Within rev-vdW-DF2, a sheet of TaS2 (two layers, turned 180°, S over S) is found to have a density of electronic states g(E) within roughly 0.2 eV on either side of the Fermi level of 0.756 states/eV per atom and a bilayer binding energy of 0.276 J/m².
Within MACE-MPA-0 (machine-learned potential), Pb₂ZrRuO₆ in R3m is found to have a mean atomic volume of 13.9 Å3/atom.
Within GGA-PBEsol, Co₂Zn₂O₂TeSe in P3m1 (superlattice period 1 + 1) is found to have a total magnetic moment per atom of 0.66 Bohr magnetons per atom.
A sheet of MoSTe was studied in optB88-vdW (remark: doubtful), where its IP equals 4.55 eV.
Within HSE, a sheet of PtSe₂ (parallel bilayer, Se-on-Pt stacking) is found to have a calculated bandgap of 1.23 eV.
MgSiS3 in Cc was studied in GGA-PBEsol, where its mean interatomic distance between magnesium and its 4 nearest neighbouring atoms equals 2.471 Å.
A sheet of NbS₂ was studied in GGA-PBE, where its work function Φ equals 5.41 eV.
LaLuTa₂O₈ in C2 (superlattice period 1 + 1) was studied in SCAN, where its calculated bandgap equals 4.42 eV.